Calculated properties

| Crystal | Symmetry | Case | Functional | Remark | Result |
|---|---|---|---|---|---|
| Cu₂SnSSe₂ | Cmc2₁ | - | optPBE-vdW | doubtful: it includes the strain energy of another functional's geometry | ΔEf -0.3 eV/atom |
| NiAsO₄ | I4₁md | - | MACE-MPA-0 (machine-learned potential) | doubtful: the cell is unstable against strain in DFT | K0 168 GPa |
| A15 trivanadium silicide | - | - | SCAN+rVV10 | - | mean density of states in a window of roughly ±0.4 eV centred on EF 1.180 states/eV per atom |
| UMn₄P₂ | P4₂/mnm | - | PBEsol+SOC | - | mean density of states in a window of roughly ±0.4 eV centred on EF 1.488 states/eV per atom |
| ScAu₃O₆ | P1̄ | phosphorus at the oxygen position (P_O) (site 2 of 3), doped with 5.56% phosphorus | HSE06 | - | calculated largest Eg near the Fermi energy 1.495 eV; calculated gap between the highest occupied and lowest unoccupied levels 1.495 eV; M_tot per cell 1 Bohr magnetons; largest atomic spin magnetic moment 0.418 Bohr magnetons |
| Cu₂C₃S₃ | P1̄ | ruthenium at the copper position (Ru_Cu) (site 2 of 3), doped with 25% ruthenium | HSEsol | - | mean density of states in a window of roughly ±0.4 eV centred on EF 0.193 states/eV per atom |
| VTa4NbC6 | P3m1 | neutral Nb vacancy, 48-atom cell, from the pure elements | MS0 | doubtful: it includes the strain energy of another functional's geometry | energy of formation 4.1 eV |
| NbPtCu | P6̄m2 | neutral platinum vacancy defect (Vac_Pt), 36 atoms/cell | HSE06 | - | mean density of states in a window of roughly ±0.4 eV centred on EF 0.419 states/eV per atom |